Calculated properties

the reaction SiH* → H* + Si* on CsCl-type RuSi(110)
functional: non-spin-polarized r2SCAN+rVV10//rev-vdW-DF2
remark: the same calculation in rev-vdW-DF2 missed its lab check; these minima needn't be the lowest
forward activation energy from the local minimum immediately preceding the transition state: 0.193 eV
reverse Ea from the product-side minimum next to the TS: 0.252 eV

CCHCCHCO* fragmentation step giving CHCCHC* + CO* on an Ru(0001) slab
functional: non-spin-polarized r2SCAN+rVV10//rev-vdW-DF2 in VASP
remark: the same calculation in rev-vdW-DF2 missed its lab check; these minima needn't be the lowest
forward activation energy from the local minimum immediately preceding the transition state: 0.658 eV
reverse Ea from the product-side minimum next to the TS: 1.372 eV

the reaction IrH(CO)3* + H* → Ir(CO)3* + H2* on Ir(111)
functional: non-spin-polarized r2SCAN+rVV10//rev-vdW-DF2
remark: the same calculation in rev-vdW-DF2 missed its lab check; these minima needn't be the lowest
forward activation energy from the local minimum immediately preceding the transition state: 1.086 eV
reverse Ea from the product-side minimum next to the TS: 0.078 eV

elementary step Mo(OH)Cl3* + * → MoOCl3* + H* on Mo(110)
functional: non-spin-polarized r2SCAN+rVV10//rev-vdW-DF2
remark: the same calculation in rev-vdW-DF2 missed its lab check; these minima needn't be the lowest
forward activation energy from the local minimum immediately preceding the transition state: 0.345 eV
reverse Ea from the product-side minimum next to the TS: 1.822 eV

reaction CNH2* → NH2* + C* on Al3Ta(110)
functional: non-spin-polarized r2SCAN+rVV10//rev-vdW-DF2
remark: the same calculation in rev-vdW-DF2 missed its lab check; these minima needn't be the lowest
forward activation energy from the local minimum immediately preceding the transition state: 0.780 eV
reverse Ea from the product-side minimum next to the TS: 2.070 eV

the reaction SiHN(C(CH3)(NCH3))(CH3)* → Me-amd* + SiH* on ScSi(010), Me-amd: N,N'-dimethylacetamidinate
functional: non-spin-polarized r2SCAN+rVV10//rev-vdW-DF2 in VASP
remark: the same calculation in rev-vdW-DF2 missed its lab check; these minima needn't be the lowest
forward activation energy from the local minimum immediately preceding the transition state: 0.049 eV
reverse Ea from the product-side minimum next to the TS: 0.332 eV

splitting of CH2CHCH* into CHCHCH* and H* on the TiN(100) facet
functional: non-spin-polarized r2SCAN+rVV10//rev-vdW-DF2
remark: the same calculation in rev-vdW-DF2 missed its lab check; these minima needn't be the lowest
forward activation energy from the local minimum immediately preceding the transition state: 0.934 eV
reverse Ea from the product-side minimum next to the TS: 0.172 eV

reaction W(CH3)2* + H* → W(CH3)* + CH4* on tetragonal WSi2(112)
functional: non-spin-polarized r2SCAN+rVV10//rev-vdW-DF2 in VASP
remark: the same calculation in rev-vdW-DF2 missed its lab check; these minima needn't be the lowest
forward activation energy from the local minimum immediately preceding the transition state: 0.111 eV
reverse Ea from the product-side minimum next to the TS: 0.902 eV

the reaction Ni(dmap)* → Ni(CH3N(CH3)CH2C(CH3)O)* + H* on NiSi(111), dmap: 1-dimethylamino-2-propoxide
functional: non-spin-polarized r2SCAN+rVV10//rev-vdW-DF2 in VASP
remark: the same calculation in rev-vdW-DF2 missed its lab check; these minima needn't be the lowest
forward activation energy from the local minimum immediately preceding the transition state: 1.315 eV
reverse Ea from the product-side minimum next to the TS: 0.087 eV

the reaction SiH3Br* → SiH2Br* + H* on HfSi(210)
functional: non-spin-polarized r2SCAN+rVV10//rev-vdW-DF2 in VASP
remark: the same calculation in rev-vdW-DF2 missed its lab check; these minima needn't be the lowest
forward activation energy from the local minimum immediately preceding the transition state: 0.168 eV
reverse Ea from the product-side minimum next to the TS: 0.368 eV